DFT results

| crystal | space group | system | theory | remark | E<sub>surf</sub> [J/m^2] |
|---|---|---|---|---|---|
| (10-10)-oriented NpIrSn surface | P-62m | 6.3 Å film | optPBE-vdW | doubtful: it includes the strain energy of another functional's geometry | 1.38 |
| (10-10)-oriented Y<sub>2</sub>MnGa<sub>3</sub> surface | P6<sub>3</sub>/mmc | 14.3 Å film | DFT (r2SCAN) | - | 1.13 |
| (001)-oriented TiNbSi<sub>4</sub> surface | C2/m | 14.3 Å film | DFT (r2SCAN) | - | 1.59 |
| (11-20)-oriented MgZn<sub>3</sub>Se<sub>3</sub>Te surface | R3m | 10.3 Å film | DFT-PBEsol | - | 0.37 |